Calculated properties

Task: estimate the PBEsol+DMFT at 600 K result for La2V2O3Se2 in I4/mmm, no. 139 (double counting: following, kelvin: 600).
Answer: relative spectral weight of the magnetic ions at the poorer edge of that gap 76 %

Task: estimate the r2SCAN result for WOsB2 in Pmc21, no. 26.
Answer: bulk modulus K 360 GPa